When tetragonal Pt8NiPd (space group P4/m, no. 83) (+1.6% equibiaxial strain in (001), other strain components zero) is calculated with PBEsol, the softest optical mode frequency at q = 0 (negative if unstable) is 76.13 cm^-1.
When orthorhombic ZrSnO4 (space group Cmmm, no. 65) (under 8 GPa) is calculated with PBEsol, the softest optical mode frequency at q = 0 (negative if unstable) is 72.91 cm^-1.
We ran PBEsol on hexagonal Ni4GaAs3 (space group P-6m2, no. 187) and found that its elastic stiffness constant C33 is 231.7 GPa, its elastic stiffness constant C44 is 81.26 GPa, its Poisson's ratio ν_H in the Hill approximation is 0.344, its longitudinal sound speed in the polycrystalline material is 5.311 km/s, its v_t (polycrystal) is 2.588 km/s and its Debye temperature from elastic wave velocities is 361.3 K.
When BaSrCuAs2 (space group Cmc21) is calculated with PET-OMat-S (machine-learned potential) (remark: doubtful: it relaxed to a cell whose proportions differ from the given one's by over 8%; without LO-TO splitting), the highest phonon wavenumber at q = 0 (without LO–TO splitting) is 207 cm^-1.
We ran MS-B86bl on trigonal Sr3S2Se (space group P-3m1, no. 164) and found that its cell volume per atom is 29.6 A^3/atom.
When KInCl4 (space group I41/a) is calculated with PBEsol, the conduction-band effective mass is 0.56 m_e.
We ran r2SCAN on tetragonal W3NbSi8 (space group P4/mmm, no. 123) and found that its formation energy from the elements is -0.34 eV/atom.
We ran PBEsol on tetragonal YZrIr2Al (space group I-4m2, no. 119) (uniaxial strain ε = +1.2% along [001]) and found that its cell volume per atom is 19.5 A^3/atom.
We ran PBEsol on BaSr2CaTe4 (space group P2/m) and found that its ε(0) is 12.9.
When orthorhombic La2Cu2Sn (space group Cmmm, no. 65) is calculated with HSE06 (remark: without LO-TO splitting), the highest phonon wavenumber at q = 0 (without LO–TO splitting) is 153 cm^-1.
We ran HSE06 on orthorhombic C2Si3 (space group Imm2, no. 44) and found that its density of states within about 0.2 eV of the Fermi energy is 0.244 states/eV per atom.
We ran LAK on orthorhombic Ba2Rh2Si5Ge (space group Amm2, no. 38) (remark: doubtful: it includes the strain energy of another functional's geometry) and found that its formation energy from the elements is -0.42 eV/atom.
We ran PBEsol on YZrSn (space group P4/nmm) (on the lattice of YZrBi) and found that its density of states within about 0.2 eV of the Fermi energy is 0.886 states/eV per atom.
We ran r2SCAN on NbMoCuAl3 (space group R3m) and found that its density of states within about 0.2 eV of the Fermi energy is 0.300 states/eV per atom.
We ran HSE06 on tetragonal FeCu4S4 (space group I-42m, no. 121) (uniaxial strain ε = +2% along [001]) and found that its computed energy gap is 0.00 eV.
We ran PBEsol on orthorhombic GdYMn2Fe2Si4 (space group C222, no. 21) and found that its formation energy from the elements is -0.70 eV/atom.
When hexagonal Ru3Ni3Ge2Si (space group P-62m, no. 189) is calculated with MACE-MPA-0 (machine-learned potential), the softest optical mode frequency at q = 0 (negative if unstable) is 104.9 cm^-1.
When tetragonal ordered TaGe0.25Si1.75 (space group P4mm, no. 99) is calculated with MACE-MPA-0 (machine-learned potential), the elastic stiffness constant C44 is 127.3 GPa, the Poisson's ratio ν_H in the Hill approximation is 0.235, the longitudinal sound speed in the polycrystalline material is 5.916 km/s, the v_t (polycrystal) is 3.481 km/s and the Debye temperature from elastic wave velocities is 467.9 K.
When orthorhombic GeSi5 (space group Imm2, no. 44) (uniaxial strain ε = -0.75% along [010]) is calculated with LDA, the computed energy gap is 0.39 eV.
We ran PBEsol+D3(BJ) on trigonal Cu2Ga3 (space group P-3m1, no. 164) (in the Cu2Al3 lattice) and found that its computed energy gap is 0.00 eV.
We ran TPSS on monoclinic GeHfO3 (space group P21/m, no. 11) (remark: doubtful) and found that its conduction-band effective mass is 0.97 m_e.
We ran HSE06 on tetragonal YMo5 (space group P4/mmm, no. 123) and found that its cell volume per atom is 17.2 A^3/atom.
We ran r2SCAN on SiGe7 (space group P-4m2) and found that its cell volume per atom is 22.4 A^3/atom.
We ran PET-MAD-S 1.6+D3(BJ) (machine-learned potential) on rhombohedral CsRb2YI6 (space group R3, no. 146) and found that its formation energy from the elements is -1.92 eV/atom.